Calculated properties

formula & system & method & remark & change in electron Schottky barrier height on polarization reversal (P away from minus toward the electrode) [eV] \\
\hline
capacitor at V = 0 (film: wurtzite Al0.67Sc0.33N (0001), both electrodes: TiN (111) with Ti termination) & 8 cation planes thick, ordered alloy with zigzag chains of the rarer cation, rock-salt TiN strained to fit the film, abrupt single-domain model, with Sc in place of all the outermost cations at its top interface, at the bottom electrode & PBEsol with a finer k-mesh on r2SCAN+rVV10 geometries & the same calculation in r2SCAN+rVV10 missed its lab check; the electrode is strained by up to 5.6%; carriers spilled into the film in r2SCAN+rVV10, so barriers and fields reflect a pinned band edge, not the interface; includes any change in the interface's bonding & -1.25 \\
capacitor at V = 0 (film: wurtzite GaN (0001), both electrodes: VN (111) with V termination) & slab spanning 8 cation planes, NaCl-structure VN constrained to the film's in-plane lattice, one domain & LDA on r2SCAN+rVV10 geometries & the same calculation in r2SCAN+rVV10 missed its lab check; an interface reacted; carriers spilled into the film in r2SCAN+rVV10, so barriers and fields reflect a pinned band edge, not the interface; includes any change in the interface's bonding & -2.01 \\
wurtzite AlN(0001) capacitor with Ru(0001) electrodes under short-circuit boundary conditions & 8 cation planes thick, hcp Ru strained to fit the film, abrupt single-domain model, with 1/3 N removed for each outermost cation at its top interface, at the top electrode & PBEsol with a finer k-mesh on r2SCAN+rVV10 geometries & the same calculation in r2SCAN+rVV10 missed its lab check; a band edge may be pinned at the Fermi level; includes any change in the interface's bonding & 1.71 \\
a shorted capacitor of polar (Pca21) Hf0.5Zr0.5O2 (001) between W(110) electrodes & 8 cation planes thick, ordered alloy, bcc W strained to fit the film, single domain, polarization counted from cubic fluorite, with Ge in place of all the outermost cations at its top interface, at the top electrode & PBEsol with a finer k-mesh on r2SCAN+rVV10 geometries & the same calculation in r2SCAN+rVV10 missed its lab check; an interface reacted; includes any change in the interface's bonding & 1.23 \\
MFM capacitor at 0 V (ferroelectric: Pca21 Hf0.5Zr0.5O2 (111), both electrodes: Pt (111)) & 6 cation planes thick, ordered alloy, fcc Pt strained to fit the film, abrupt single-domain model, polarization counted from cubic fluorite, with 1/2 H added for each outermost cation at its top interface, at the top electrode & RPBE on r2SCAN+rVV10 geometries & the same calculation in r2SCAN+rVV10 missed its lab check; an electrode reconstructed; includes any change in the interface's bonding & -0.08 \\
a shorted capacitor of polar (Pca21) Hf0.5Zr0.5O2 (001) between Mo(110) electrodes & 8 cation planes thick, ordered alloy, bcc Mo strained to fit the film, abrupt single-domain model, polarization counted from cubic fluorite, with Ti in place of all the outermost cations at its top interface, at the bottom electrode & TASK on r2SCAN+rVV10 geometries & the same calculation in r2SCAN+rVV10 missed its lab check; includes any change in the interface's bonding & 0.07 \\
polar orthorhombic Hf0.5Zr0.5O2(001) thin film (space group Pca2_1) with silicon-terminated CoSi2(001) top and bottom electrodes shorted together & 8 cation planes thick, ordered alloy, fluorite-type CoSi2 strained to fit the film, abrupt single-domain model, polarization counted from cubic fluorite, with 1/2 O added for each outermost cation at its top interface, at the top electrode & TASK on r2SCAN+rVV10 geometries & the same calculation in r2SCAN+rVV10 missed its lab check; the electrode is strained by up to 5.1%; includes any change in the interface's bonding & 1.70 \\
RuAl/Hf0.5Zr0.5O2/RuAl capacitor (polar Pca2_1 (001) film, (110) electrodes, short-circuited) & 8 cation planes thick, ordered alloy, CsCl-type RuAl strained to fit the film, abrupt single-domain model, polarization counted from cubic fluorite, with 1 O removed for each outermost cation at its top interface, at the top electrode & LDA on r2SCAN+rVV10 geometries & the same calculation in r2SCAN+rVV10 missed its lab check; a band edge may be pinned at the Fermi level; includes any change in the interface's bonding & 0.93 \\
RuAl/HfO2/RuAl capacitor (polar Pca2_1 (001) film, (110) electrodes, short-circuited) & 8 cation layers thick, CsCl-type RuAl strained to match the film, abrupt interfaces, single domain, polarization referenced to cubic fluorite & PBEsol on r2SCAN+rVV10 geometries & the same calculation in r2SCAN+rVV10 missed its lab check; includes any change in the interface's bonding & -0.63 \\
short-circuited MoN/wz-Zn0.67Mg0.33O/MoN heterostructure (Mo-terminated electrodes, all layers (0001)-oriented) & N = 8 cation planes, zigzag-chain ordering of the minority cation, MoN (NiAs type) strained to the film, monodomain & RPBE on r2SCAN+rVV10 geometries & the same calculation in r2SCAN+rVV10 missed its lab check; an interface reacted; carriers spilled into the film in r2SCAN+rVV10, so barriers and fields reflect a pinned band edge, not the interface; includes any change in the interface's bonding & 0.41 \\
a shorted capacitor of polar (Pca21) Hf0.5Zr0.5O2 (001) between Ti-ended TiN(111) electrodes & 8 cation planes thick, ordered alloy, rock-salt TiN strained to fit the film, abrupt single-domain model, polarization counted from cubic fluorite, with W in place of the metal of the electrode's first plane at its top interface, at the top electrode & TASK on r2SCAN+rVV10 geometries & the same calculation in r2SCAN+rVV10 missed its lab check; includes any change in the interface's bonding & -0.31 \\
orthorhombic (Pca2_1) ZrO2(001) ferroelectric capacitor with W(110) electrodes at zero bias & 8 cation layers in the film, W (bcc, Im-3m) strained to the film's in-plane lattice, sharp-interface monodomain model, P defined with respect to cubic fluorite & PBEsol with a finer k-mesh on r2SCAN+rVV10 geometries & the same calculation in r2SCAN+rVV10 missed its lab check; includes any change in the interface's bonding & -0.35 \\